Ga_Ge[0] in GaGePt6 (I-42m) (32 atoms/cell) was studied in r2SCAN meta-GGA, where its average outward breathing displacement of the defect's nearest neighbours equals -0.001 Å and its maximum atomic displacement in the host lattice equals 0.035 Å.